DFT results

[SCAN] CaHF [Pmc2₁, No. 26] (remark: doubtful: it includes the strain energy of another functional's geometry): formation energy = -2.43 eV/atom
[SOGGA] SnFe₅ [P-3m1, No. 164] (remark: doubtful: it includes the strain energy of another functional's geometry): formation energy = 0.03 eV/atom
[HSE06 hybrid DFT] ZnCd3Hg2O6 [Cm]: formation energy = -0.83 eV/atom
[PET-OMat-S (machine-learned potential)] Ag₃PdLa₄ [P4/mmm, No. 123]: formation energy = -0.38 eV/atom
[r2SCAN meta-GGA] Sr3Co2RhIr3Ge6 [F222]: formation energy = -0.64 eV/atom
[PET-OMat-S (machine-learned potential)] AuSn₃Nb₈C₄ [Imm2, No. 44]: formation energy = -0.47 eV/atom
[r2SCAN+SOC] Ti₂NbSiC₄ [Pm, No. 6] (remark: doubtful: it includes the strain energy of another functional's geometry): formation energy = -0.22 eV/atom
[GGA-PBEsol] BiSn₂Zn₂AsSb₂ [P1, No. 1]: formation energy = -0.01 eV/atom